GGA-PBEsol predicts that ZrTi3S7O (Cm, No. 8) has a mean atomic volume of 19.7 Å³/atom.